Computed values

At the HSE06 ΔSCF on r2SCAN geometries level, an O atom (neighbours Ga at 1.86 Å (which has 4 O), Ga at 1.92 Å (4 O), Ga at 1.95 Å (3 O); 2.98 Å from the defect) at an O vacancy (charge 0; the missing O was bonded to 2 Ga and 1 Zn; nearest metals Ga at 1.6 Å, Ga at 1.7 Å, Zn at 1.8 Å, Ga at 3.7 Å and Zn at 3.9 Å) in amorphous 1:3:2 indium-gallium-zinc oxide (remark: not checked against measurements; a learned potential made the glass) shows an O 1s binding energy relative to the average for oxygen in the defect-free film of 0.29 eV.